{"compound": "Al2PN", "space_group": "P-4m2, No. 115", "method": "PET-OMAD-S (machine-learned potential)", "alloy formation enthalpy from the F-43m parent compounds AlN and AlP [meV atom⁻¹]": 259.0}